First-principles data

formula  symmetry  case  functional  result
TiV2Ga3  Cmmm  +2.4% uniaxial strain along [010], other dimensions held  PET-OMAD-S (machine-learned potential)  lowest Γ-point phonon frequency excluding acoustic modes (imaginary reported as negative) 158.9 cm-1
Rb4HCl2Br  P2/m, No. 10  keeping the Cs4HCl2Br lattice  r²SCAN  lowest Γ-point phonon frequency excluding acoustic modes (imaginary reported as negative) 11.34 cm-1; ⟨ε_∞⟩ 2.215; isotropically averaged refractive index n(λ → ∞) 1.488
SrMgS2O8  R-3, No. 148  +1.5% (0001) biaxial strain  r²SCAN  lowest Γ-point phonon frequency excluding acoustic modes (imaginary reported as negative) 94.89 cm-1
Zn4S3Se  P-4m2  -  r²SCAN  lowest Γ-point phonon frequency excluding acoustic modes (imaginary reported as negative) 68.36 cm-1